First-principles data

bare Mo(110), reaction HBpin → B(pin)* + H* (HBpin = pinacolborane), 1.12 nm² cell
functional: optB88-vdW//r²SCAN+rVV10
remark: not checked against measurements
reaction energy from the separated reactants to the adsorbed products: -1.98 eV

Ru(C₂H₅)* dissociation to Ru(CH₃CH)* + H* at the (101̄1) surface of ruthenium
functional: rev-vdW-DF2
remark: this method puts whole depositions too far uphill
reaction energy with each species adsorbed separately: -0.17 eV